Computed values

Cl-covered Si(001)-2×1, strained by +1.5% in its plane, reaction SiCl2(g) + Cl* → SiCl3* (insertion in a surface bond) at a surface Si atom, 2.44 nm² cell | r2SCAN+rVV10 | Si–Si distance for the bond formed in the reaction, in the product: 2.35 Å | Si-Cl internuclear distance across the new bond in the optimized product structure: 2.05 Å